Simulation summary

Crystal  Case  Functional  Remark  O K-edge XAS onset shift vs. the same atom in the defect-free structure [eV]  O K-edge XAS centroid shift vs. the same atom in the defect-free structure [eV]
melt-quenched amorphous InGaZnO4 (quench rate 270 K/ps)  O atom (neighbours Zn at 1.93 Å (which has 4 O), Zn at 2.09 Å (4 O), In at 2.18 Å (4 O), In at 2.23 Å (6 O); 3.15 Å from the defect) at an O vacancy (charge 0; the missing O was bonded to 2 In and 1 Ga; nearest metals In at 1.7 Å, In at 1.8 Å, Ga at 2.4 Å, Ga at 3.5 Å and In at 3.7 Å)  LAK with a full core hole on r2SCAN geometries  such values missed their lab check; a learned potential made the glass; includes a lasting rearrangement of the glass  -0.05  0.29
non-crystalline Ga2O3  O atom (neighbours Ga at 1.87 Å (which has 4 O), Ga at 1.91 Å (3 O), Ga at 1.95 Å (5 O); 3.55 Å from the defect) at an O vacancy (charge 0; the missing O was bonded to 4 Ga; nearest metals Ga at 2.0 Å, Ga at 2.1 Å, Ga at 2.3 Å, Ga at 2.3 Å and Ga at 3.1 Å)  r2SCAN with half a core hole  such values missed their lab check; a learned potential made the glass  -1.25  -0.15